We ran r²SCAN+rVV10 on C₁₄H₁₂Br₂S₃ (P2₁2₁2, no. 18) and found that its CBM effective mass is 5.40 m₀.

When Sr3Rh2Sn7 (Cmmm) is calculated with r²SCAN, the dip position in the reflection spectrum is 500 nm and the dip reflectance is 44 %.

We ran r²SCAN+U on YMnO₄ (I4₁/amd, no. 141) and found that its largest local spin moment inside an integration sphere is 1.53 Bohr magnetons.

We ran r²SCAN+rVV10 on C₂₂H₂₆Cd₂N₈O₁₈ (P1̄, no. 2) and found that its splitting of the top two valence bands is 0.03 eV.

We ran r²SCAN on Y2AuZn (Pm) and found that its atomic volume is 24 Å³ per atom.

When Sr₆Bi₂ON (Fm3̄m, no. 225) is calculated with r²SCAN+rVV10, the N(EF) with SOC is 0.23 per eV per atom.

We ran r²SCAN on MgPdAgSn (F4̄3m, no. 216) and found that its C11 is 110 GPa, its C12 is 93.9 GPa and its C44 is 56.1 GPa.

We ran r²SCAN on Ca₂Ga (P6̄2m, no. 189) and found that its Ca 3d PDOS at EF (states/eV/Ca atom) is 0.43, its Ga 4s PDOS at EF (states/eV/Ga atom) is 0.012 and its Ga 4p PDOS at EF (states/eV/Ga atom) is 1.26.

We ran r²SCAN on TaVB (Pnma) and found that its worst-axis ρ0λ is 21.0 ×10⁻¹⁶ Ω m².

When Ca₂Pt₄AgGa₃ (P4̄m2, no. 115) is calculated with r²SCAN, the N(EF) with SOC is 0.37 per eV per atom.

We ran r²SCAN on Na3CuF7 (Cm) and found that its largest local spin moment inside an integration sphere is 1.23 Bohr magnetons.

When BiTeSe (C2/m) is calculated with HSE, the theoretical energy gap is 0.5 eV.

We ran r²SCAN on GdYBiO₂ (I4mm, no. 107) and found that its dNN(Y–O) is 2.23 Å, its dNN(Gd–O) is 2.26 Å and its dNN(Y–Bi) is 3.56 Å.

When Ra2PoBr2 (P-3m1) is calculated with r²SCAN+rVV10, the theoretical minimum direct band gap with spin-orbit coupling is 2.22 eV.

When CaRuPdSi₂ (I4̄m2, no. 119) is calculated with r²SCAN, the L* value is 75, the a* value is 6, the b* (CIELAB color) is 4 and the C* (CIELAB color) is 7.

When Sr₂IrSi (Amm2, no. 38) is calculated with r²SCAN, the ħω_p is 3.62 eV, the vF,rms is 5.68 ×10⁵ m/s, the interconnect figure of merit ρλ is 23.1 ×10⁻¹⁶ Ω m², the lowest free-carrier plasma energy is 1.72 eV, the ωp,max is 5.76 eV and the ρλ product along the best axis is 9.90 ×10⁻¹⁶ Ω m².